1. Ir (iridium) (Fm-3m), Cu on one Ir site paired with O displaced from the center of a second, vacant Ir site, cell with 108 lattice sites, actual separation 1.92 Å, nominal site separation 2.72 Å, 2 bridging host atoms, O 2-fold coordinated to Ir: r2SCAN shortest O-Ir distance 1.98 Å, displacement of O off the lattice site 1.23 Å